Simulation summary

* t-HfO2 (110) slab in vacuum (P42/nmc, 6 cation layers), reference cell for hkl: 3.6 × 3.6 × 5.2 Å, adsorbate loading per face: 1 HCl per 26 Å²: LDA on r2SCAN+rVV10 geometries (remark: not checked against measurements; the film left that phase as it relaxed, and what it became depends on the search) excess energy per surface area (mean of both faces, relative to the crystal and free HCl at 0 K) 0.214 J/m², energy relative to the bulk monoclinic (P21/c) phase and free HCl at 0 K 172.3 meV per cation
* a free-standing (010) film of 8 cation layers cut from non-polar orthorhombic (Pbcn) ZrO2, indexed on a 5.0 × 5.6 × 5.2 Å cell, bare: one-shot HSE06 on r2SCAN+rVV10 orbitals and geometries (remark: not checked against measurements; the Pbcn crystal isn't quite a minimum; the film left that phase as it relaxed, and what it became depends on the search) excess energy per surface area (mean of both faces, relative to the crystal) 1.207 J/m², energy relative to the bulk monoclinic (P21/c) phase 354.0 meV per cation